DFT results

According to GGA-PBEsol, AlGaN2 (P4/mmm) (+1% uniaxial strain along [110]) has a cell length a of 2.938 angstrom, a lattice parameter c of 4.131 angstrom, a theoretical density of 5.811 g/cc, a mean NN distance of 2.064 angstrom, a shortest Al–neighbor distance in the first coordination shell of 2.064 angstrom and a first-shell Al bond distance (max.) of 2.091 angstrom.

According to optB86b-vdW, CuAu-ordered GaInSb$_{2}$ (remark: doubtful: it includes the strain energy of another functional's geometry) has a formation enthalpy of -0.07 eV/atom.

At the SevenNet-0 (machine-learned potential) level, La$_{4}$O$_{4}$SSe (P2/m, no. 10) (+3.6% biaxial strain in the (001) plane) shows an E(ε) − E(0) of 22.03 meV atom⁻¹ and a mean in-plane normal stress in the tension-positive convention of 4.605 GPa.

According to SevenNet-0 (machine-learned potential), Ca2HfZrO6 (P4/mmm) has an average volume per atom of 14.1 Å³ per atom.